At the perturbation theory (r2SCAN) level, Li3Zr3TiNi4In3Pb (space group Cm) (temperature: 300, bands: hse06, carriers: electrons, doping: 19) shows an electronic permittivity, as AMSET was given it of 23.2.
At the perturbation theory (r2SCAN) level, AuGaTe2 (space group Ibam) (temperature: 600, bands: hse06, carriers: electrons, doping: 19) shows an electronic permittivity, as AMSET was given it of 9.4.
At the perturbation theory (r2SCAN) level, Ge13Te10S3 (space group R3, No. 146) (temperature: 300, bands: hse06, carriers: holes, doping: 19) shows an electronic permittivity, as AMSET was given it of 29.4.
According to perturbation theory (r2SCAN), ordered Cd0.5Zn0.5Sb1.5As0.5 (space group P41, No. 76) (temperature: 600, bands: hse06, carriers: electrons, doping: 19) has an electronic permittivity, as AMSET was given it of 13.0.
According to perturbation theory (r2SCAN), Hg2GeTe4 (space group I-4, No. 82) (temperature: 600, bands: hse06, carriers: electrons, doping: 19) has an electronic permittivity, as AMSET was given it of 13.2.
At the perturbation theory (r2SCAN) level, RuTe2 (space group Pa-3, No. 205) (temperature: 600, bands: hse06, carriers: holes, doping: 21) shows an electronic permittivity, as AMSET was given it of 17.7.
At the perturbation theory (r2SCAN) level, sulvanite Cu3NbTe4 (space group P-43m, No. 215) (temperature: 600, bands: hse06, carriers: electrons, doping: 19) shows an electronic permittivity, as AMSET was given it of 9.0.
At the perturbation theory (r2SCAN) level, InGeAsSe (space group R3m, No. 160) (temperature: 300, bands: hse06, carriers: electrons, doping: 19) shows an electronic permittivity, as AMSET was given it of 9.7.
According to perturbation theory (r2SCAN), ordered Hg0.25Cd0.75Sb0.75As0.5P0.75 (space group P21, No. 4) (temperature: 600, bands: hse06, carriers: electrons, doping: 19) has an electronic permittivity, as AMSET was given it of 12.2.
At the perturbation theory (r2SCAN) level, Cu2CdSiS4 (space group I-42m, No. 121) (temperature: 600, bands: hse06, carriers: holes, doping: 21) shows an electronic permittivity, as AMSET was given it of 6.8.
At the perturbation theory (r2SCAN) level, YAuTe2 (space group P-421m, No. 113) (temperature: 600, bands: hse06, carriers: holes, doping: 19) shows an electronic permittivity, as AMSET was given it of 12.4.
At the perturbation theory (r2SCAN) level, Mg2HgZnSb4 (space group P21) (temperature: 600, bands: hse06, carriers: electrons, doping: 19) shows an electronic permittivity, as AMSET was given it of 21.1.
According to perturbation theory (r2SCAN), ordered SnAs1.5P0.5 (space group Pbam, No. 55) has an electronic permittivity, as AMSET was given it of 13.7.
At the perturbation theory (r2SCAN+U) level, cubic Cs2CuSbCl6 (temperature: 300, bands: hse06, carriers: electrons, doping: 19) shows an electronic permittivity, as AMSET was given it of 4.7.
At the perturbation theory (r2SCAN) level, half-Heusler TiNiGe (space group F-43m, No. 216) (temperature: 300, bands: hse06, carriers: holes, doping: 19) shows an electronic permittivity, as AMSET was given it of 19.8.
According to perturbation theory (r2SCAN), Rb2LiSb (space group P63/mmc, No. 194) (temperature: 600, bands: hse06, carriers: holes, doping: 19) has an electronic permittivity, as AMSET was given it of 5.8.
According to perturbation theory (r2SCAN), LaOSe (space group Cmce) (temperature: 900, bands: hse06, carriers: electrons, doping: 19) has an electronic permittivity, as AMSET was given it of 6.6.
At the perturbation theory (r2SCAN) level, ordered Mg0.75Cd0.25Sb2 (space group C222, No. 21) (temperature: 600, bands: hse06, carriers: holes, doping: 19) shows an electronic permittivity, as AMSET was given it of 14.4.
According to perturbation theory (r2SCAN), PbS2 (space group P2) (temperature: 300, bands: hse06, carriers: holes, doping: 19) has an electronic permittivity, as AMSET was given it of 10.4.
At the perturbation theory (r2SCAN) level, ZrPtSn (space group F-43m) (temperature: 300, bands: hse06, carriers: holes, doping: 19) shows an electronic permittivity, as AMSET was given it of 15.6.
According to perturbation theory (r2SCAN), Mg3AsP (space group P3m1, No. 156) (temperature: 900, bands: hse06, carriers: electrons, doping: 19) has an electronic permittivity, as AMSET was given it of 8.3.
According to perturbation theory (r2SCAN), Mg2Cd2Te3Se (space group C2) has an electronic permittivity, as AMSET was given it of 5.9.
At the perturbation theory (r2SCAN) level, CsRh5S8 (space group C2/m, No. 12) (temperature: 600, bands: hse06, carriers: holes, doping: 19) shows an electronic permittivity, as AMSET was given it of 15.0.
According to perturbation theory (r2SCAN), cinnabar-type HgTe (temperature: 600, bands: hse06, carriers: holes, doping: 19) has an electronic permittivity, as AMSET was given it of 12.2.
At the perturbation theory (r2SCAN) level, BaCu2GeTe4 (space group P3121, No. 152) (temperature: 600, bands: hse06, carriers: electrons, doping: 19) shows an electronic permittivity, as AMSET was given it of 11.3.
At the perturbation theory (r2SCAN) level, ordered NaIn0.5Al0.5Ge2 (space group Cc, No. 9) (temperature: 900, bands: hse06, carriers: electrons, doping: 19) shows an electronic permittivity, as AMSET was given it of 18.6.
At the perturbation theory (r2SCAN) level, KAlSb4 (space group Pnma, No. 62) (temperature: 600, bands: hse06, carriers: electrons, doping: 19) shows an electronic permittivity, as AMSET was given it of 11.2.
At the perturbation theory (r2SCAN) level, Ag2HgSiTe4 (space group Pc, No. 7) (temperature: 600, bands: hse06, carriers: electrons, doping: 19) shows an electronic permittivity, as AMSET was given it of 10.1.
At the perturbation theory (r2SCAN) level, Zn2GaSbO6 (space group R3, No. 146) (temperature: 300, bands: hse06, carriers: electrons, doping: 19) shows an electronic permittivity, as AMSET was given it of 4.3.
At the perturbation theory (r2SCAN) level, As2Te3 (space group P21/c, No. 14) (temperature: 300, bands: hse06, carriers: holes, doping: 19) shows an electronic permittivity, as AMSET was given it of 14.0.
At the perturbation theory (r2SCAN) level, Hg2CdZnS4 (space group I-42m) (temperature: 600, bands: hse06, carriers: holes, doping: 19) shows an electronic permittivity, as AMSET was given it of 7.2.
According to perturbation theory (r2SCAN), CaSb2Te4 (space group R-3m, No. 166) has an electronic permittivity, as AMSET was given it of 17.2.